First-principles data

Task: estimate the r²SCAN on HSE06 geometries result for S_N-V_N in wurtzite AlN (charge +1, spin 1/2, about C1 symmetry, nucleus: N with 4 Al at 1.87 to 1.89 Å, 4.52 Å from the atom with the most spin).
Answer: ¹⁴N NQCC 0.08 MHz and Voronoi spin population of the atom 0.051 electrons